## Pb₂Sn₂HgS₅ (Cm)
r2SCAN results
volume: 25.9 Å³ per atom